Calculated properties

According to r²SCAN, AlWTi2 (space group P4/mmm) has an average Bader volume per Ti atom of 11.0 Å3, an average Bader volume per W atom of 23.4 Å3 and an average Bader volume per Al atom of 19.1 Å3.

At the r²SCAN level, MnNiRhIn (space group F-43m) shows an average Bader volume per Mn atom of 11.4 Å3, an average Bader volume per Ni atom of 13.6 Å3, an average Bader volume per Rh atom of 18.3 Å3 and an average Bader volume per In atom of 15.1 Å3.

At the r²SCAN level, CoFe5Sc2B2 (space group P4/mbm) shows an average Bader volume per Sc atom of 9.7 Å3, an average Bader volume per Fe atom of 12.6 Å3, an average Bader volume per Co atom of 13.6 Å3 and an average Bader volume per B atom of 10.1 Å3.

According to r²SCAN, Au3Cu2Ti (space group P4/mmm) has an average Bader volume per Ti atom of 10.5 Å3, an average Bader volume per Cu atom of 11.0 Å3 and an average Bader volume per Au atom of 19.8 Å3.

At the r²SCAN level, Al2Ir2NiTi2Mg (space group P-4m2) shows an average Bader volume per Mg atom of 5.1 Å3, an average Bader volume per Ti atom of 9.8 Å3, an average Bader volume per Ni atom of 14.2 Å3, an average Bader volume per Ir atom of 30.7 Å3 and an average Bader volume per Al atom of 7.1 Å3.

According to r²SCAN, ZnPtRhTi (space group I-4m2) has an average Bader volume per Ti atom of 9.0 Å3, an average Bader volume per Rh atom of 17.1 Å3, an average Bader volume per Pt atom of 19.9 Å3 and an average Bader volume per Zn atom of 11.1 Å3.

At the r²SCAN level, CaZn5 (space group Pnma) shows an average Bader volume per Ca atom of 15.3 Å3 and an average Bader volume per Zn atom of 18.2 Å3.

According to r2SCAN+U, VIn2ZnO6 (space group P1) has an average Bader volume per Zn atom of 9.7 Å3, an average Bader volume per In atom of 11.8 Å3, an average Bader volume per V atom of 7.1 Å3 and an average Bader volume per O atom of 12.4 Å3.

According to r²SCAN, Al3Ag2NiZr2Hf (space group Amm2) has an average Bader volume per Hf atom of 15.5 Å3, an average Bader volume per Zr atom of 15.4 Å3, an average Bader volume per Ni atom of 24.1 Å3, an average Bader volume per Ag atom of 26.5 Å3 and an average Bader volume per Al atom of 11.7 Å3.

At the r²SCAN level, Cu2Ba2O5 (space group Pna2_1) shows an average Bader volume per Ba atom of 25.8 Å3, an average Bader volume per Cu atom of 11.8 Å3 and an average Bader volume per O atom of 15.4 Å3.

According to r2SCAN+rVV10, SnY2K2S6 (space group C2/m) has an average Bader volume per K atom of 21.8 Å3, an average Bader volume per Y atom of 14.4 Å3, an average Bader volume per Sn atom of 14.8 Å3 and an average Bader volume per S atom of 33.4 Å3.

According to r²SCAN, GaRhMnTi (space group I-4m2) has an average Bader volume per Ti atom of 10.0 Å3, an average Bader volume per Mn atom of 12.8 Å3, an average Bader volume per Rh atom of 19.9 Å3 and an average Bader volume per Ga atom of 14.4 Å3.